LAK on r²SCAN geometries predicts that a Zn atom (bonded to 4 O; 2.86 Å from the defect) at interstitial H (charge +1; as a hydroxyl; nearest metals Ga at 2.3 Å, Ga at 2.7 Å, In at 2.8 Å, Zn at 2.9 Å and In at 3.0 Å) in amorphous InGaZnO4 (cooled at 3 K/ps) (remark: such values missed their lab check; a learned potential made the glass; includes a lasting rearrangement of the glass) has a QCC C_Q for Zn-67 of 34.3 MHz.